Computed values

RPBE-D3(0) on r2SCAN+rVV10 geometries gives H$_{2}$ (one molecule) on pristine free-standing single-layer 1H-WS$_{2}$ (remark: r2SCAN+rVV10 missed its lab check on the few such cases measured; assumes that the spin changes freely; the gas bonds to the opening on its way, and may stay there; the molecule splits and forms again on the way; partly strain, at r2SCAN+rVV10's lattice constant) an E$_{a}$ for membrane permeation (from the physisorbed state) of 5.35 eV.